amorphous InGaO_x (In/Ga = 2/1), In atom (neighbours O at 2.06, 2.09, 2.13, 2.15 and 2.18 Å; nearest metal Ga at 2.88 Å; 4.7 Å from the defect) at an O vacancy holding one H (charge 0; as H on metal; the missing O was bonded to 2 In and 1 Ga; nearest metals In at 1.9 Å, In at 2.0 Å, Ga at 2.7 Å, In at 3.4 Å and In at 3.6 Å); DFT (r2SCAN) (remark: not checked against measurements; a learned potential made the glass; it may ionize in a larger cell; this method's Ga and In couplings were 30 to 70% too small in two measured radicals; the isotropic part lacks core polarization; this form is never the stable one in HSE06); isotropic ¹¹⁵In hyperfine coupling 138 MHz; principal ¹¹⁵In hyperfine value (smallest in size) 137 MHz; principal ¹¹⁵In hyperfine value (middle in size) 138 MHz; principal ¹¹⁵In hyperfine value (largest in size) 140 MHz